Calculations on interstitial B at the Frank partial of vacancy type in Si in Fd-3m (Burgers vector 1/3⟨111⟩, line along ⟨110⟩, fault plane (111), core structure: 5/7 ring, with every atom fourfold, one defect per 15.4 Å of line) with HSE06 on r²SCAN geometries (remark: the same calculation in r2SCAN missed its lab check) yield a binding energy to the dislocation (positive if they attract, Fermi level at mid-gap, charge -1 at the core and +1 in the bulk) of 2.24 eV, a binding energy to the dislocation (positive if they attract, charge +1) of 1.87 eV and a binding energy to the dislocation (positive if they attract, charge -1) of 2.88 eV.